{"compound": "electron-impact cracking of Si(O)HBr gas to SiOBr⁺ + H + 2e⁻", "method": "ωB97M-V//ωB97X-D3(BJ)", "remark": "not checked against measurements", "thermochemical threshold energy at 0 K [eV]": 12.52}
{"compound": "gas-phase dissociative electron attachment e⁻ + WF5(NEt2) → WF5⁻ + NEt2", "method": "r2SCAN-D4//ωB97X-D3(BJ)", "remark": "not checked against measurements", "thermochemical threshold energy at 0 K [eV]": 1.14}
{"compound": "gas-phase dissociative ionization e⁻ + SiCl(NMe2) → Si(NMe2)⁺ + Cl + 2 e⁻", "method": "r2SCAN-D4//ωB97X-D3(BJ)", "remark": "not checked against measurements", "thermochemical threshold energy at 0 K [eV]": 11.04}
{"compound": "gas-phase dissociative ionization e⁻ + GeMe3Cl → GeMe3⁺ + Cl + 2 e⁻", "method": "CCSD(T)//ωB97X-D3(BJ)", "remark": "not checked against measurements", "thermochemical threshold energy at 0 K [eV]": 10.83}
{"compound": "reaction BaBr(g) + e⁻ → Ba⁺(g) + Br⁻(g) + e⁻", "method": "B2GP-PLYP-D3(BJ)//ωB97X-D3(BJ)", "remark": "not checked against measurements", "thermochemical threshold energy at 0 K [eV]": 6.07}
{"compound": "gas-phase dissociative ionization e⁻ + Mo(NMe2)4 → Mo(NMe2)3 + NMe2⁺ + 2 e⁻", "method": "ωB97M-V//ωB97X-D3(BJ)", "remark": "not checked against measurements; a ground state's spin is unsure; the ion is taken intact, though it has a lower isomer", "thermochemical threshold energy at 0 K [eV]": 11.79}
{"compound": "gas-phase EI fragmentation pathway CFCl3 + e⁻ → CFCl2 + Cl⁺ + 2e⁻", "method": "B2GP-PLYP-D3(BJ)//ωB97X-D3(BJ)", "remark": "this method's mean absolute error is over its lab check's limit", "thermochemical threshold energy at 0 K [eV]": 15.97}
{"compound": "the gas-phase dissociative ionization e⁻ + CH2NH2 → NH2 + CH2⁺ + 2 e⁻", "system": "parent molecule: aminomethyl radical", "method": "ωB97M-V//ωB97X-D3(BJ)", "remark": "not checked against measurements", "thermochemical threshold energy at 0 K [eV]": 14.68}
{"compound": "the gas-phase dissociative electron attachment e⁻ + SnCl2(OiPr) → SnCl2 + OiPr⁻", "method": "r2SCAN-D4//ωB97X-D3(BJ)", "remark": "not checked against measurements", "thermochemical threshold energy at 0 K [eV]": -0.23}
{"compound": "H⁻ production by DEA to gas-phase CHFBr with CFBr as the neutral fragment", "method": "ωB97M-V//ωB97X-D3(BJ)", "remark": "not checked against measurements", "thermochemical threshold energy at 0 K [eV]": 2.43}
{"compound": "gas-phase dissociative ionization e⁻ + RhCp(CO) → RhCp⁺ + CO + 2 e⁻", "method": "ωB97M-V//ωB97X-D3(BJ)", "remark": "not checked against measurements; a ground state's spin is unsure", "thermochemical threshold energy at 0 K [eV]": 8.26}
{"compound": "F⁻ production by DEA to gas-phase SiFBr3 with SiBr3 as the neutral fragment", "method": "CCSD(T)//ωB97X-D3(BJ)", "remark": "not checked against measurements", "thermochemical threshold energy at 0 K [eV]": 3.11}
{"compound": "gas-phase dissociative ionization e⁻ + CuCp(NMe3) → CuCp⁺ + NMe3 + 2 e⁻", "method": "PBE0-D3(BJ)//ωB97X-D3(BJ)", "remark": "not checked against measurements", "thermochemical threshold energy at 0 K [eV]": 8.98}
{"compound": "gas-phase dissociative ionization e⁻ + PPhCl2 → PPhCl⁺ + Cl + 2 e⁻", "method": "r2SCAN-D4//ωB97X-D3(BJ)", "remark": "not checked against measurements", "thermochemical threshold energy at 0 K [eV]": 10.71}
{"compound": "formation of the ion–neutral complex GeH2⁺ from GeH2I by electron impact in the gas phase (other products: I + 2e⁻)", "method": "CCSD(T)//ωB97X-D3(BJ)", "remark": "not checked against measurements", "thermochemical threshold energy at 0 K [eV]": 10.64}
{"compound": "electron-impact cracking of SiFClI2 gas to SiFClI⁺ + I + 2e⁻", "method": "ωB97M-V//ωB97X-D3(BJ)", "remark": "not checked against measurements", "thermochemical threshold energy at 0 K [eV]": 10.82}
{"compound": "gas-phase negative ion formation via e⁻ + TiCl2(NH2)2 → TiCl(NH2)2⁻ + Cl", "method": "B2GP-PLYP-D3(BJ)//ωB97X-D3(BJ)", "remark": "not checked against measurements; a ground state's spin is unsure", "thermochemical threshold energy at 0 K [eV]": 3.89}
{"compound": "gas-phase negative ion formation via e⁻ + IrHF2 → IrHF⁻ + F", "method": "r2SCAN-D4//ωB97X-D3(BJ)", "remark": "not checked against measurements", "thermochemical threshold energy at 0 K [eV]": 2.46}
{"compound": "the gas-phase dissociative electron attachment e⁻ + GaMe2(SiH3) → GaMe2 + SiH3⁻", "method": "CCSD(T)//ωB97X-D3(BJ)", "remark": "not checked against measurements", "thermochemical threshold energy at 0 K [eV]": 1.60}
{"compound": "the gas-phase dissociative electron attachment e⁻ + FeI(CO) → Fe(CO)⁻ + I", "method": "PBE0-D3(BJ)//ωB97X-D3(BJ)", "remark": "not checked against measurements", "thermochemical threshold energy at 0 K [eV]": 2.85}
{"compound": "the gas-phase dissociative electron attachment e⁻ + Ga(allyl)Me2 → Ga(allyl)Me⁻ + CH3", "method": "r2SCAN-D4//ωB97X-D3(BJ)", "remark": "not checked against measurements", "thermochemical threshold energy at 0 K [eV]": 1.67}
{"compound": "the gas-phase dissociative ionization e⁻ + RhBr(CO)3 → RhBr(CO)2⁺ + CO + 2 e⁻", "method": "r2SCAN-D4//ωB97X-D3(BJ)", "remark": "not checked against measurements", "thermochemical threshold energy at 0 K [eV]": 10.63}
{"compound": "O⁻ production by DEA to gas-phase GeO(OH) with Ge(OH) as the neutral fragment", "method": "ωB97M-V//ωB97X-D3(BJ)", "remark": "not checked against measurements", "thermochemical threshold energy at 0 K [eV]": 2.56}
{"compound": "gas-phase dissociative electron attachment e⁻ + ZnH(SMe) → ZnH + SMe⁻", "method": "B2GP-PLYP-D3(BJ)//ωB97X-D3(BJ)", "remark": "not checked against measurements", "thermochemical threshold energy at 0 K [eV]": 1.60}